crystal; system; method; remark; Arrhenius activation energy of molecular desorption (250 °C) [eV]; log10 of the rate constant of molecular desorption in s⁻¹ (150 °C); log10 of the rate constant of molecular desorption in s⁻¹ (250 °C); log10 of the rate constant of molecular desorption in s⁻¹ (350 °C)
amorphous SiO2 with 4.1×10¹⁴ OH/cm²; "tricarbonyl(cycloheptatriene)molybdenum adsorbed on a full inhibitor layer of acetic acid (bound by AcOH + OH* → C2H3O2* + H2O; 3.4 per nm²), less one molecule per cell,, surface cell area 1.45 nm²"; transition-state theory on ωB97M-V//r²SCAN+rVV10; "not checked against measurements; one patch of a glass that a learned potential made; the slab has a lower form; with estimated vibrations"; 0.72; 9.4; 11.0; 12.1